Computed values

r2SCAN+rVV10 run on Ti-terminated titanium tin carbide (0001)–chromium(110) interface finished: work of interfacial separation per unit area = 4.67 J/m², work of adhesion W_ad (at most 2γ_metal) = 4.67 J/m², contact angle (CA) = 61 deg, interface spacing = 2.40 Å
r2SCAN with HSE06 band edges run on titanium nitride/β-Ga2O3(001) Schottky junction (remark: this method failed its lab check) finished: Schottky barrier to the conduction band = 0.36 eV, Schottky barrier to the valence band = 3.82 eV [lab value: TiN on Ga2O3 (β): Schottky barrier for electrons = 0.98 eV (3e+17 carriers per cm³, n-type, TiN by ALD at 350 C, ideality factor 1.09, I-V)]
HSE06+SOC run on AlAs1−xPx (x = 0.875)/gallium phosphide heterojunction grown on GaP(001) finished: conduction-band offset (GaP minus AlAs0.125P0.875) = 0.616 eV, valence-band offset (AlAs0.125P0.875 minus GaP) = -0.472 eV, calculated bandgap of AlAs0.125P0.875 = 2.074 eV, calculated bandgap of GaP = 2.218 eV
r2SCAN+rVV10 run on P63/mmc WSe2(0001) on P4/nmm LaOF(001) finished: interface separation energy = 0.28 J/m², shortest interfacial contact distance = 3.00 Å, potential step due to the interface dipole = -0.73 eV
r2SCAN+rVV10 with HSE06 band edges run on barium hydride bromide (001)/AlInAs2(100) [zincblende (110)] junction finished: valence-band offset (BaHBr minus AlInAs2) = -1.11 eV, conduction-band offset (BaHBr minus AlInAs2) = 1.57 eV
r2SCAN+rVV10 run on lanthanum oxyorthosilicate (100) covered by PdGa(110) (remark: this method failed a lab check: work of separation) finished: interface separation energy = 0.92 J/m²
DFT-HSE06 run on interstitial H atom at the interface between C54-TiSi2(010) and the Si(001) substrate, 1.35×10¹⁴ per cm² (remark: an idealized interface; the same calculation in r2SCAN failed its lab check) finished: electron barrier height = 0.34 eV, hole barrier height = 0.81 eV
a dielectric-dependent hybrid+SOC run on lead titanate/lanthanum scandate heterojunction grown on GdScO3(001) finished: valence-band offset (PbTiO3 minus LaScO3) = 0.999 eV, calculated bandgap of PbTiO3 = 2.424 eV, calculated bandgap of LaScO3 = 6.209 eV
r2SCAN+rVV10 run on AuSn(10-11) covered by hafnium nitride (100) finished: interface separation energy = 2.25 J/m², shortest interfacial contact distance = 2.44 Å, contact potential difference Φ(HfN) − Φ(AuSn) = -2.30 eV
r2SCAN+rVV10 run on molybdenum trioxide (100) covered by copper germanium selenide (010) finished: interface separation energy = 0.44 J/m², shortest interfacial contact distance = 1.88 Å, potential step due to the interface dipole = -1.62 eV
dielectric-dependent PBE0 run on a-Zr0.6Sc0.4O1.8/4H-SiC insulator-semiconductor interface (remark: a learned potential made the glass) finished: calculated gate dielectric bandgap = 5.693 eV
r2SCAN+rVV10 with HSE06 band edges run on monolayer GaSe on Sn(100) (remark: this method failed a lab check: a barrier's change between two contacts, against spectra) finished: Schottky barrier to the conduction band = 0.886 eV, Schottky barrier to the valence band = 2.102 eV